- CaCo2Zn2 (I4/mmm): r²SCAN total magnetic moment per atom 0.00 μ_B/atom
- Fe3Ir2TeS12 (P2_1/m): r²SCAN total magnetic moment per atom 0.00 μ_B/atom
- HfSi2O3N2 (Cm): r²SCAN total magnetic moment per atom 0.00 μ_B/atom
- Th2Zn17 (R-3m): r²SCAN total magnetic moment per atom 0.00 μ_B/atom